Computed values

Rb2TiTe2Se [C2/c] | r2SCAN+rVV10 | V/N 36.8 Å3/atom
hafnium germanide Hf3Ge2 [P4/mbm] | r2SCAN | E_f -0.77 eV/atom
Sb7(PF6)F34 [P-1], (-111) surface | r2SCAN+rVV10 | ionization potential 10.59 eV
Mg5Te4Se [P3m1] | HSE06 | calculated energy gap 2.71 eV
MgCdGe2P4 [I-4] | r2SCAN | crystal density 3.79 g/cm3 | energy relative to competing phases 0 meV/atom | cohesive energy E_c 3.30 eV/atom
palladium vanadium nitride PdV47N24 [Cm], (021) surface | r2SCAN | γ_surf 2.71 J m⁻²
KAu2Sn [Pnma] | r2SCAN | modulus of rigidity 14 GPa | E-modulus 38 GPa
intermetallic TbFeAl [Amm2], (001) surface | r2SCAN | γ_surf 1.50 J m⁻²